rev-vdW-DF2 run on H2O adsorbed on Ir(211) precovered with 9.1 O per nm², 1.09 nm² cell (remark: the layer has a lower arrangement that the search missed; the search may have missed a lower arrangement of the layer) finished: shortest interfacial O–Ir bond, adsorbate O to surface Ir = 2.20 Å, longest O–H bond in the adsorbed species = 1.02 Å